Simulation summary

formula  case  theory  remark  energetic span of the reaction path, desorption included (largest rise from any state to a later one) [eV]
Cl-passivated Si(001)-(2×1)  reaction PH3(g) + Cl* → PH2* + HCl(g) (exchange with a surface group; the two bonds swap partners) at a surface Si atom, slab model with a 2.36 nm² lateral cell  r2SCAN+rVV10  not checked against measurements; includes a rearrangement after desorption  0.94